DFT results

- clean Ir(111) surface, surface Ir atom (bonded to 9 Ir, and to N and Ti of the adsorbate; 0.2 Å above the adsorbate-free surface's top heavy atom) beside the adsorbed product of the step Ti(NMe2)3* → Ti(NMe2)2* + NMe2* (earlier: Ti(NMe2)4 dissociates at its bond to NMe2), at a coverage of 0.98/nm²: r2SCAN ΔSCF on r2SCAN+rVV10 geometries (remark: its lab check passed, but had no case like this; the product may have lower forms) EB(Ir 4f7/2) (EF = 0, calibrated to one experimental line) 60.73 eV, binding energy offset of the iridium 4f7/2 photoemission peak from the substrate's own peak -0.08 eV, Ir 4f7/2 core-level shift excluding final-state screening, relative to the same line of the substrate -0.19 eV, screening component of the substrate-referenced iridium 4f7/2 binding-energy shift 0.11 eV